Simulation summary

[PBEsol on r²SCAN geometries] added Ti atom in a-Ta4N5, relaxed from the largest voids, site-averaged (remark: the same calculation in r2SCAN missed its lab check; a learned potential made the glass; some hops end in hardly any well; an estimate, as the glass settled further at some sites; single hops understate the barrier to diffusion): transition-state solution energy for the easiest hop, relative to bulk titanium = -0.35 eV
[RPBE on r²SCAN geometries] added Zr atom in a-Ru50Zr50, relaxed from the largest voids, site-averaged (remark: not checked against measurements; a learned potential made the glass; other atoms move most in some hops): transition-state solution energy for the easiest hop, relative to bulk zirconium = 1.11 eV
[r2SCAN] an extra Pt atom in amorphous Ta39Al14N47, relaxed from the largest voids, mean over sites (remark: this method missed its lab check; a learned potential made the glass; an estimate, as the glass settled further at some sites; other atoms move most in some hops; single hops understate the barrier to diffusion): transition-state solution energy for the easiest hop, relative to bulk platinum = 2.11 eV
[RPBE on r²SCAN geometries] an extra Nb atom in amorphous Ni55W45, relaxed from the largest voids, mean over sites (remark: not checked against measurements; a learned potential made the glass; other atoms move most in some hops): transition-state solution energy for the easiest hop, relative to bulk niobium = 2.49 eV
[r2SCAN] amorphous Ta50C25N25 with one added V atom, relaxed from the largest voids, site-averaged (remark: this method missed its lab check; a learned potential made the glass; an estimate, as the glass settled further at some sites; the glass settled further at some sites; single hops understate the barrier to diffusion): transition-state solution energy for the easiest hop, relative to bulk vanadium = 1.65 eV
[r2SCAN] added Au atom in a-Ta50C25N25, relaxed from the largest voids, site-averaged (remark: this method missed its lab check; a learned potential made the glass; other atoms move most in some hops; an estimate, as the glass settled further at some sites; single hops understate the barrier to diffusion): transition-state solution energy for the easiest hop, relative to bulk gold = 3.76 eV
[RPBE on r²SCAN geometries] an extra Au atom in amorphous Ta36Si14N50, relaxed from the largest voids, mean over sites (remark: the same calculation in r2SCAN missed its lab check; a learned potential made the glass; the glass settled further at some sites; other atoms move most in some hops; an estimate, as the glass settled further at some sites; single hops understate the barrier to diffusion): transition-state solution energy for the easiest hop, relative to bulk gold = 2.83 eV
[r2SCAN] an extra Pt atom in amorphous Ru50Ti50, relaxed from the largest voids, mean over sites (remark: not checked against measurements; a learned potential made the glass): transition-state solution energy for the easiest hop, relative to bulk platinum = 0.21 eV
[RPBE on r²SCAN geometries] an extra La atom in amorphous TaC, relaxed from the largest voids, mean over sites (remark: the same calculation in r2SCAN missed its lab check; a learned potential made the glass; an estimate, as the glass settled further at some sites; some hops end in hardly any well; the glass settled further at some sites; other atoms move most in some hops; some hops don't start from their lowest state; single hops understate the barrier to diffusion): transition-state solution energy for the easiest hop, relative to bulk lanthanum = 2.05 eV
[PBEsol on r²SCAN geometries] added Ga atom in a-TaB2, relaxed from the largest voids, site-averaged (remark: the same calculation in r2SCAN missed its lab check; a learned potential made the glass; an estimate, as the glass settled further at some sites; other atoms move most in some hops; single hops understate the barrier to diffusion): transition-state solution energy for the easiest hop, relative to bulk gallium = 3.69 eV
[PBEsol on r²SCAN geometries] an extra Ru atom in amorphous Ru50Ti50, relaxed from the largest voids, mean over sites (remark: not checked against measurements; a learned potential made the glass; the glass settled further at some sites; some hops end in hardly any well): transition-state solution energy for the easiest hop, relative to bulk ruthenium = 0.89 eV
[PBEsol on r²SCAN geometries] added Na atom in a-Ni50Zr50, relaxed from the largest voids, site-averaged (remark: not checked against measurements; a learned potential made the glass; other atoms move most in some hops): transition-state solution energy for the easiest hop, relative to bulk sodium = 3.24 eV
[r2SCAN] added Si atom in a-Ni50Ta50, relaxed from the largest voids, site-averaged (remark: not checked against measurements; a learned potential made the glass; other atoms move most in some hops): transition-state solution energy for the easiest hop, relative to bulk silicon = 0.45 eV
[RPBE on r²SCAN geometries] an extra Hf atom in amorphous Cu50Ta50, relaxed from the largest voids, mean over sites (remark: not checked against measurements; a learned potential made the glass; some hops end in hardly any well): transition-state solution energy for the easiest hop, relative to bulk hafnium = 1.69 eV
[r2SCAN] added Au atom in a-WN, relaxed from the largest voids, site-averaged (remark: this method missed its lab check; a learned potential made the glass; an estimate, as the glass settled further at some sites; some hops end in hardly any well; single hops understate the barrier to diffusion): transition-state solution energy for the easiest hop, relative to bulk gold = 2.96 eV
[PBEsol on r²SCAN geometries] added Sb atom in a-TiN, relaxed from the largest voids, site-averaged (remark: the same calculation in r2SCAN missed its lab check; a learned potential made the glass; other atoms move most in some hops; some hops don't start from their lowest state; the glass settled further at some sites; an estimate, as the glass settled further at some sites; single hops understate the barrier to diffusion): transition-state solution energy for the easiest hop, relative to bulk antimony = 3.99 eV